[BEEF-vdW] Al6Pt4RhCu in I4/mmm: DOS near EF (about ±0.4 eV) = 0.341 states/eV per atom
[r²SCAN] B4PAs2Sb in Pmm2, +1% biaxial strain in the (100) plane: volume = 14.4 Å^3/atom
[r²SCAN] Cr5W3 in P4/mmm, using the V3Cr5 cell parameters: DOS near EF (about ±0.2 eV) = 0.520 states/eV per atom
[GGA-PBEsol] Ta2VMoC4 in R3m: E_f = -0.43 eV atom⁻¹
[r²SCAN] GaZn2Ag in R3m, sheared by +3.38% between the [1-100] and [11-20] axes (remark: without LO-TO splitting): highest Γ-point phonon frequency = 205 cm^-1
[r²SCAN+SOC] In2C3 in C2/m: DOS near EF (about ±0.2 eV) = 0.088 states/eV per atom
[SCAN+rVV10] molybdenum(VI) sulfide (MoS3) in Imma: E_f = -0.39 eV atom⁻¹; vs measured: MoS3 (phase not stated): formation enthalpy = -61.2 kcal/mol (298 K)
[HSE] NiCaC2 in Amm2 (remark: doubtful): calculated smallest direct gap = 0.979 eV
[GGA-PBEsol] α-tungsten monocarbide: DOS near EF (about ±0.2 eV) = 0.147 states/eV per atom
[GGA-PBEsol] Y4AsP2Te in Cmmm: volume = 23.9 Å^3/atom
[r²SCAN] NiTaP in P63/mmc, using the HfNiP cell parameters: DOS near EF (about ±0.2 eV) = 0.298 states/eV per atom, maximum local spin moment = 0.000 μB, isotropically averaged Drude plasma energy = 1.952 eV, in-plane Drude plasma frequency = 1.926 eV, bare c-axis plasma frequency ωp,c = 2.003 eV, ρ0λ averaged over transport directions = 39.74 10⁻¹⁶ Ω m²
[DD-RSH-CAM] TiZrBa2N4 in P4mm, ε_biax = -1.2% in the (001) plane: calculated band gap = 2.41 eV
[OFR2] RuTi5 in P4/mmm: calculated band gap = 0.00 eV
[r²SCAN] B5N2SbPAs in Cm: calculated density = 4.846 g cm⁻³, ⟨dNN⟩ = 1.760 Å, unit-cell parameter a = 16.08 Å, unit-cell parameter b = 3.123 Å, c-axis lattice parameter = 4.388 Å, conventional-cell β = 105.6 degrees
[GGA-PBEsol] Mn2MgP2 in P-3m1: calculated density = 4.514 g cm⁻³, ⟨dNN⟩ = 2.299 Å, unit-cell parameter a = 3.682 Å, c-axis lattice parameter = 6.146 Å, ⟨dNN⟩ (Mg site, 6-fold coordination) = 2.720 Å
[HSEsol+SOC] SnLa2PbO6 in R3 (remark: without LO-TO splitting): highest Γ-point phonon frequency = 603 cm^-1